Computed values

We ran HISS on a Te dopant on a Se site (Te$_\text{Se}$) (site 1 of 2) in a sheet of In$_2$SSe$_2$ (site fraction 1/8) and found that its ionisation energy is 6.62 eV.

We ran HLE16 on the (11-20) surface of MgHg2ZnTe4 (R3m) (11.3 Å film) and found that its ionisation energy is 6.55 eV.